formula, space group, method, remark, magnetic moment [μ_B/atom]
Na3TaSe4, "P-42_1c, #114", r²SCAN+rVV10, -, 0.00
ErRh3Ge2, Imma, DFT (r2SCAN), 4f moments left out, 0.00
Mn2AlC, "P-3m1, #164", DFT (r2SCAN), -, 0.00
LiAg3Mg4Zn4Al4O16, "C2/m, #12", DFT (r2SCAN), -, 0.00
Y3Ge4SiBr, "Pmmn, #59", r²SCAN+rVV10, -, 0.00
magnesium silver antimonide, "F-43m, #216", r²SCAN+rVV10, -, 0.00
La2Zr3N4, "R-3m, #166", DFT (r2SCAN), the magnetic order is undecided, 0.00
W2Ge3Si, "P4mm, #99", DFT (r2SCAN), -, 0.00
BeGeSi2As2, "Cmc2_1, #36", DFT (r2SCAN), -, 0.00
Ti2BiAs, "P6_3/mmc, #194", DFT (r2SCAN), -, 0.00
LiZn6RuMo16O56, "P1, #1", DFT (r2SCAN), the magnetic order is undecided, 0.04
NaTi5O4, "P6_3/mmc, #194", r²SCAN+rVV10, -, 0.00